PBEsol+D3(BJ) gives Ag5Sr (F-43m, #216) (remark: doubtful: it includes the strain energy of another functional's geometry) a formation energy from the elements of -0.09 eV atom⁻¹.
r²SCAN+SOC gives CuTi2Ge (P4/mmm, #123) an electronic DOS in a window of about ±0.2 eV centered on the Fermi energy of 0.915 states/eV per atom.
SevenNet-0 (machine-learned potential) gives NbPt (Pmma) a V/N of 16.7 Å^3/atom.
HSE06 predicts that AgLaO (P4/nmm, #129) has a V/N of 21.7 Å^3/atom.
PET-MAD-S 1.6 (machine-learned potential) predicts that Ti3ZrC4 (P-6m2) has a V/N of 10.8 Å^3/atom.
r2SCAN gives Ge3Si4C7 (R3m, #160) a lowest Γ-point phonon frequency excluding acoustic modes (imaginary reported as negative) of 93.14 cm^-1, a relative permittivity εr (electronic contribution, averaged over directions) of 6.995, a n∞ (orientational average) of 2.645 and an optical birefringence (extraordinary minus ordinary) of 0.046.
PBEsol predicts that ScSF (P4/nmm, #129) (on the lattice of YSF) (remark: doubtful) has a relative permittivity εr (electronic contribution, averaged over directions) of 8.296 and a n∞ (orientational average) of 2.880.
GLLB-SC gives ordered AlP0.5Sb0.5 (R3m, #160) (at 2 GPa) a calculated band gap of 1.07 eV.
LDA predicts that PtNi3Ti4Ge4 (P-43m, #215) has a V/N of 14.9 Å^3/atom.
r²SCAN-L predicts that RhNb3 (Pm-3n, #223) (+1.5% biaxial strain in the (001) plane, other dimensions held) has an electronic DOS in a window of about ±0.2 eV centered on the Fermi energy of 0.742 states/eV per atom, a strain energy of 10.99 meV atom⁻¹ and an average in-plane stress (σxx + σyy)/2 (tensile > 0) of 6.913 GPa.
EAM (force field) predicts that MoTa4Ti (C2/m, #12) (+1.5% uniaxial strain along [100]) has a strain energy of 1.868 meV atom⁻¹ and a uniaxial stress σ (positive in tension) of 2.292 GPa.
vdW-DF2 gives YTeBr (P4/nmm, #129) (remark: without LO-TO splitting) a highest-frequency Γ mode without LO–TO splitting of 178 cm^-1.
PBEsol predicts that ordered Mg0.5Zn2.5Y2Mn (I4mm, #107) has a net magnetization of 0.53 μB/atom.
HSE06 gives AuNa3C4N4 (R3c, #161) a calculated band gap of 5.58 eV.
r2SCAN predicts that Ca2N2F (C2/c) has a V/N of 14.8 Å^3/atom.
PBEsol predicts that ordered Mg0.25Zn0.75Te (P-4m2, #115) has a V/N of 29.2 Å^3/atom.
PBEsol gives Cu5Cr (P4/mmm, #123) (on the lattice of CrNi5) (remark: without LO-TO splitting) a highest-frequency Γ mode without LO–TO splitting of 334 cm^-1.
r2SCAN predicts that CsRbAuSb (P21/m) has a hole conductivity effective mass (directional harmonic mean) of 1.976 m0.
MS1 gives HgAg2GeS2Se2 (C2, #5) a formation energy from the elements of -0.19 eV atom⁻¹.
PET-OMAD-S (machine-learned potential) gives ordered Mg0.5Zn0.5S0.625Se0.375 (R3m, #160) a V/N of 22.0 Å^3/atom.
r2SCAN gives gallium(III) selenide (Ga2Se3) (I41md, #109) a lattice constant a of 7.121 Å, a lattice parameter c of 11.11 Å, a ρ_calc of 4.438 g cm⁻³, a ⟨dNN⟩ of 2.383 Å and an avg. distance from Ga to its 4 NNs of 2.431 Å.
HSE06 predicts that Si2Ge3C (Imm2, #44) (+2.25% shear strain between [010] and [100]) has a strain energy of 1.616 meV atom⁻¹ and a tangential stress of 1.290 GPa.
WC gives InAl2Co3Ir3Sc3 (Imm2, #44) an electronic DOS in a window of about ±0.4 eV centered on the Fermi energy of 0.390 states/eV per atom.
HSE06 gives cuprous aluminate (CuAlO2) (R-3m, #166) a calculated band gap of 2.43 eV.